First-principles data

Task: estimate the r²SCAN result for ordered RuAs1.5P0.5 [Pm, monoclinic].
Answer: hole effective mass (harmonic mean over directions) 0.273 m_0

Q: What does rSCAN give for Pb2LiCuS2F2 [P-4m2] (remark: doubtful)?
A: The hole effective mass (harmonic mean over directions) is 1.385 m_0.

Q: What does r2SCAN+D3(BJ) give for BaP2O4H4 [Ccce, orthorhombic] (+1% strain applied along the [001] axis)?
A: The hole effective mass (harmonic mean over directions) is 1.510 m_0.

Q: What does optB86b-vdW give for C18H8B2N4O4 [P-1, triclinic] (pressure: 1 GPa) (remark: doubtful)?
A: The hole effective mass (harmonic mean over directions) is 0.996 m_0.

Task: estimate the GGA-PBEsol result for X2-Y2SiO5 [C2/c] (-2% biaxial strain in the (001) plane) (remark: doubtful).
Answer: hole effective mass (harmonic mean over directions) 2.107 m_0

Task: estimate the HLE16 result for Pb4SSeTe2 [C2, monoclinic] (remark: doubtful).
Answer: hole effective mass (harmonic mean over directions) 0.241 m_0

Q: What does r²SCAN give for TiSiC2 [R3m, rhombohedral]?
A: The hole effective mass (harmonic mean over directions) is 0.749 m_0.

Q: What does r²SCAN give for SnC [P63mc] (-1.6% uniaxial strain along [11-20])?
A: The hole effective mass (harmonic mean over directions) is 0.233 m_0, the elastic strain energy is 3.304 meV per atom and the uniaxial stress (tension positive) is -4.032 GPa.

Task: estimate the LDA result for Sr2HfPtO6 [Fm-3m, cubic] (remark: doubtful).
Answer: hole effective mass (harmonic mean over directions) 1.586 m_0

Task: estimate the WC result for Cs2SCl2Br4 [I4/mmm] (remark: doubtful).
Answer: hole effective mass (harmonic mean over directions) 1.218 m_0

Q: What does r²SCAN give for chalcopyrite zinc silicon diphosphide (-0.8% equibiaxial strain in (110))?
A: The hole effective mass (harmonic mean over directions) is 0.290 m_0, the elastic strain energy is 1.563 meV per atom and the direction-averaged in-plane stress σ_ip (positive for tension) is -1.670 GPa.
Experiment gives unstrained ZnSiP2 (I-42d) a hole mass of 0.4 m_e.

Q: What does r²SCAN give for CuCr2IO6 [R3, rhombohedral] (remark: doubtful)?
A: The hole effective mass (harmonic mean over directions) is 5.194 m_0 and the maximum site-projected spin moment is 2.545 Bohr magnetons.

Task: estimate the v2-sregTM result for Cs2TiCl2Br4 [I4/mmm, tetragonal] (remark: doubtful).
Answer: hole effective mass (harmonic mean over directions) 1.258 m_0

Q: What does r²SCAN give for HgMgSeTe [P-4m2, tetragonal]?
A: The hole effective mass (harmonic mean over directions) is 0.240 m_0.

Task: estimate the r²SCAN result for Pb7SnS6Se2 [P2/m] (remark: doubtful).
Answer: hole effective mass (harmonic mean over directions) 0.122 m_0

Task: estimate the r²SCAN result for Ca2GeO4 [P21/c] (remark: doubtful).
Answer: hole effective mass (harmonic mean over directions) 3.664 m_0

Task: estimate the r2SCAN+SOC result for LuAgMo2O8 [P-3m1] (at 10 GPa) (remark: doubtful).
Answer: hole effective mass (harmonic mean over directions) 4.128 m_0

Task: estimate the r²SCAN result for Cd2ZnSSe2 [Cmc21, orthorhombic] (uniaxial strain ∥ [100]: +2.4%, transverse dimensions constant).
Answer: hole effective mass (harmonic mean over directions) 0.360 m_0, elastic strain energy 3.460 meV per atom and uniaxial stress (tension positive) 2.033 GPa

Q: What does r²SCAN give for HfTi3Si2C6 [P3m1]?
A: The hole effective mass (harmonic mean over directions) is 1.718 m_0.

Task: estimate the r2SCAN+D3(BJ) result for HRhS2 [Pmn21, orthorhombic].
Answer: hole effective mass (harmonic mean over directions) 0.884 m_0

Q: What does GLLB-SC give for Cs2LiNF6 [Fm-3m, cubic] (pressure: 3 GPa) (remark: doubtful)?
A: The hole effective mass (harmonic mean over directions) is 6.413 m_0.

Q: What does TASK give for potassium acid fluoride (KHF2) [P63/mmc, hexagonal] (remark: doubtful)?
A: The hole effective mass (harmonic mean over directions) is 7.531 m_0.

Task: estimate the LDA result for MgSn3O4 [I4mm].
Answer: hole effective mass (harmonic mean over directions) 0.923 m_0

Task: estimate the r2SCAN+D3(BJ) result for C6H14O5 [C2, monoclinic] (pressure: 6 GPa) (remark: doubtful).
Answer: hole effective mass (harmonic mean over directions) 1.798 m_0

Task: estimate the r²SCAN result for Be2HgZnS4 [Cm, monoclinic].
Answer: hole effective mass (harmonic mean over directions) 0.541 m_0

Q: What does GGA-PBEsol give for SrSn2Te3 [P-3m1, trigonal]?
A: The hole effective mass (harmonic mean over directions) is 0.167 m_0, the Hill-averaged shear modulus G_H is 25.16 GPa, the isotropic Young's modulus in the Voigt–Reuss–Hill (VRH) scheme is 63.11 GPa, the C11 is 73.61 GPa and the C12 is 18.98 GPa.

Task: estimate the HLE17 result for Ti2RuNiBi2 [I-42d] (remark: doubtful: the gap is so narrow that the bands may be inverted).
Answer: hole effective mass (harmonic mean over directions) 0.839 m_0

Q: What does HISS give for GdY3Ga4O12 [Pm, monoclinic]?
A: The hole effective mass (harmonic mean over directions) is 1.254 m_0 and the maximum site-projected spin moment is 6.925 Bohr magnetons.

Task: estimate the LDA+U result for lead metastannate (PbSnO3) [Pm-3m, cubic] (in the PbTiO3 lattice) (remark: doubtful).
Answer: hole effective mass (harmonic mean over directions) 0.607 m_0

Q: What does LDA give for C5H5Cl3Hf [P21/m, monoclinic] (pressure: 1.5 GPa)?
A: The hole effective mass (harmonic mean over directions) is 2.915 m_0.

Q: What does LDA give for C9H5N [P-1, triclinic]?
A: The hole effective mass (harmonic mean over directions) is 3.023 m_0.

Q: What does GFN1-xTB (tight binding) give for germanium (Ge) [P43212, tetragonal] (under biaxial strain of +1% in the (001) plane, other dimensions fixed)?
A: The hole effective mass (harmonic mean over directions) is 0.200 m_0, the elastic strain energy is 2.296 meV per atom and the direction-averaged in-plane stress σ_ip (positive for tension) is 1.594 GPa.
In the lab, unstrained Ge (Fd-3m) shows a hole mass of 0.28 m_e (298 K).